{"formula": "GeSbScSe₂Te₂", "sg": "#22", "xc": "revPBE", "density of states within about 0.4 eV of the Fermi energy [states/eV per atom]": 0.240}
{"formula": "titanium platinum selenide TiPtSe₄", "sg": "#164", "case": "neutral Ti vacancy (V_Ti), supercell size: 36 atoms", "xc": "GFN1-xTB (tight binding)", "density of states within about 0.4 eV of the Fermi energy [states/eV per atom]": 0.806}
{"formula": "ordered Si₀.₅Ge₀.₁₂₅Sn₀.₃₇₅", "sg": "#8", "case": "neutral antisite Sn on the Ge sublattice (Sn_Ge), supercell size: 32 atoms", "xc": "GGA-PBE", "density of states within about 0.4 eV of the Fermi energy [states/eV per atom]": 0.068}
{"formula": "Ag", "case": "substitutional Pd atom (Pd_Ag), sublattice concentration 1/27", "xc": "revPBE", "remark": "doubtful: the k-mesh, or the interpolation on it, may be too coarse", "density of states within about 0.4 eV of the Fermi energy [states/eV per atom]": 0.331}
{"formula": "TaNb4N5", "sg": "Amm2", "case": "F substituting for N (site 3 of 5), 20% F", "xc": "SCAN", "density of states within about 0.4 eV of the Fermi energy [states/eV per atom]": 0.278}
{"formula": "CoCuAl₂ intermetallic", "sg": "#123", "case": "Ru dopant on a Co site (Ru_Co), 25% Ru substitution", "xc": "MS2", "density of states within about 0.4 eV of the Fermi energy [states/eV per atom]": 0.305, "spin polarization near the Fermi level [%]": 4.36, "net spin magnetic moment per cell [μB]": 1.826, "largest atomic spin magnetic moment [μB]": 0.859}
{"formula": "TaNiB2", "sg": "Pnma", "xc": "GGA-PBEsol", "density of states within about 0.4 eV of the Fermi energy [states/eV per atom]": 0.327}
{"formula": "platinum nickel germanide PtNiGe₂", "sg": "#31", "case": "(100) face, 7.2 Å thin film", "xc": "r2SCAN meta-GGA", "density of states within about 0.4 eV of the Fermi energy [states/eV per atom]": 0.492}